Calculated properties

PBEsol on HSE06 geometries predicts that the N–Ta complex (Nᵢ–Ta_Hf) in monoclinic HfO₂ (charge state +1, total spin 1/2, approximate point group C1) (remark: this charge is never the stable one) has a total spin population on the Hf atoms of 0.03 electrons, a total spin population on the N atoms of 0.47 electrons, a total spin population on the O atoms of 0.51 electrons and a total spin population on the Ta atoms of -0.01 electrons.